Computed values

Crystal & Symmetry & Theory & Result \\
\hline
FeAlSi & I4mm & r2SCAN with spin–orbit coupling & magnetic anisotropy constant 0.23 MJ/m³; magnetic anisotropy energy 0.053 meV per magnetic atom \\
Sc3Ni8Rh & R3m & r2SCAN with spin–orbit coupling & magnetic anisotropy constant 0.16 MJ/m³; magnetic anisotropy energy 0.018 meV per magnetic atom \\
Li$_6$CrI$_8$ & I4/mmm & r2SCAN with spin–orbit coupling & magnetic anisotropy constant 0.037 MJ/m³; magnetic anisotropy energy 0.096 meV per magnetic atom \\
LaCo$_2$As$_2$ & P4/nmm & r2SCAN with spin–orbit coupling & magnetic anisotropy constant -0.65 MJ/m³; magnetic anisotropy energy -0.34 meV per magnetic atom \\
Sr$_2$MnBr$_6$ & P2$_1$/c & r2SCAN with spin–orbit coupling & magnetic anisotropy constant 0.0024 MJ/m³; magnetic anisotropy energy 0.0040 meV per magnetic atom \\
BaCrS$_2$ & P4/nmm & r2SCAN with spin–orbit coupling & magnetic anisotropy constant 0.17 MJ/m³; magnetic anisotropy energy 0.10 meV per magnetic atom \\
vanadium disulfide (VS$_2$) & R$\bar{3}$m & r2SCAN with spin–orbit coupling & magnetic anisotropy constant -0.34 MJ/m³; magnetic anisotropy energy -0.12 meV per magnetic atom; spin magnetisation 0.22 T \\
Cr$_2$CoPt$_9$ & P4/mmm & r2SCAN with spin–orbit coupling & magnetic anisotropy constant 0.63 MJ/m³; magnetic anisotropy energy 0.23 meV per magnetic atom \\
CrPdPt$_4$ & Pmmm & r2SCAN with spin–orbit coupling & magnetic anisotropy constant 4.00 MJ/m³; magnetic anisotropy energy 2.2 meV per magnetic atom \\
TiCoNiGe & I$\bar{4}$m2 & r2SCAN with spin–orbit coupling & magnetic anisotropy constant 0.31 MJ/m³; magnetic anisotropy energy 0.094 meV per magnetic atom; magnetic anisotropy field 2.6 T; magnetic hardness parameter 2.08; bound on the energy product 18 kJ/m³ \\
Y$_2$FeRu$_3$ & R$\bar{3}$m & r2SCAN with spin–orbit coupling & magnetic anisotropy constant -0.77 MJ/m³; magnetic anisotropy energy -0.50 meV per magnetic atom \\
MnRhIr$_2$ & P4/mmm & r2SCAN with spin–orbit coupling & magnetic anisotropy constant 2.83 MJ/m³; magnetic anisotropy energy 0.98 meV per magnetic atom \\
CoAgAl$_2$ & P4/mmm & r2SCAN with spin–orbit coupling & magnetic anisotropy constant -0.046 MJ/m³; magnetic anisotropy energy -0.016 meV per magnetic atom \\
TaCrB$_3$ & Cmcm & r2SCAN with spin–orbit coupling & magnetic anisotropy constant 0.44 MJ/m³; magnetic anisotropy energy 0.12 meV per magnetic atom \\
BiCrSe$_2$ & R$\bar{3}$m & r2SCAN with spin–orbit coupling & magnetic anisotropy constant 0.80 MJ/m³; magnetic anisotropy energy 0.49 meV per magnetic atom \\
hexagonal YMn3Ge2 & P6_3/mmc, No. 194 & r2SCAN with spin–orbit coupling & magnetic anisotropy constant 0.54 MJ/m³; magnetic anisotropy field 4.3 T \\
MnNiPd14 & P4/mmm & r2SCAN with spin–orbit coupling & magnetic anisotropy constant -0.58 MJ/m³ \\
CoZnSn & Cmcm & r2SCAN with spin–orbit coupling & magnetic anisotropy constant 0.54 MJ/m³; magnetic anisotropy energy 0.15 meV per magnetic atom \\
Mn$_2$Co$_4$Sn$_2$C & I4/mmm & r2SCAN with spin–orbit coupling & magnetic anisotropy constant 0.16 MJ/m³; magnetic anisotropy energy 0.019 meV per magnetic atom \\
orthorhombic CuZrVS4 & Imma, No. 74 & r2SCAN with spin–orbit coupling & magnetic anisotropy constant 0.021 MJ/m³; magnetic anisotropy energy 0.017 meV per magnetic atom \\
Zr3Mn2Au & P4/mmm & r2SCAN with spin–orbit coupling & magnetic anisotropy constant 0.55 MJ/m³; magnetic anisotropy energy 0.20 meV per magnetic atom; magnetic anisotropy field 2.9 T \\
SrCo$_2$Zn$_9$ & I4$_1$/amd & r2SCAN with spin–orbit coupling & magnetic anisotropy constant 0.0054 MJ/m³; magnetic anisotropy energy 0.0031 meV per magnetic atom \\
RbTiVS$_4$ & Cm & r2SCAN with spin–orbit coupling & magnetic anisotropy constant 0.0032 MJ/m³; magnetic anisotropy energy 0.0033 meV per magnetic atom \\
Ba$_2$Mn(OH)$_6$ & P2$_1$/c & r2SCAN with spin–orbit coupling & magnetic anisotropy constant 0.015 MJ/m³; magnetic anisotropy energy 0.016 meV per magnetic atom \\
SrNi$_2$Ir & R$\bar{3}$m & r2SCAN with spin–orbit coupling & magnetic anisotropy constant -8.34 MJ/m³; magnetic anisotropy energy -1.3 meV per magnetic atom \\
MnRh$_2$Pt & P4/mmm & r2SCAN with spin–orbit coupling & magnetic anisotropy constant 0.76 MJ/m³; magnetic anisotropy energy 0.27 meV per magnetic atom \\
Cr$_6$CN$_2$ & P$\bar{3}$1m & r2SCAN with spin–orbit coupling & magnetic anisotropy constant 0.090 MJ/m³; magnetic anisotropy energy 0.0087 meV per magnetic atom \\
Cr$_3$NiB$_3$ & Cmcm & r2SCAN with spin–orbit coupling & magnetic anisotropy constant 0.24 MJ/m³; magnetic anisotropy energy 0.030 meV per magnetic atom \\
Ta$_3$Nb$_4$Co$_6$ & R$\bar{3}$m & r2SCAN with spin–orbit coupling & magnetic anisotropy constant 0.049 MJ/m³; magnetic anisotropy energy 0.0095 meV per magnetic atom \\
Y$_3$ZrCo$_8$ & R3m & r2SCAN with spin–orbit coupling & magnetic anisotropy constant 0.043 MJ/m³; magnetic anisotropy energy 0.0061 meV per magnetic atom; magnetic anisotropy field 0.23 T; magnetic hardness parameter 0.49; bound on the energy product 45 kJ/m³ \\
iron oxyfluoride (FeOF) & Pmc2$_1$ & r2SCAN with spin–orbit coupling & magnetic anisotropy constant 0.42 MJ/m³; magnetic anisotropy energy 0.086 meV per magnetic atom \\
MnInCl$_2$F & P4/mmm & r2SCAN with spin–orbit coupling & magnetic anisotropy constant 0.039 MJ/m³; magnetic anisotropy energy 0.027 meV per magnetic atom \\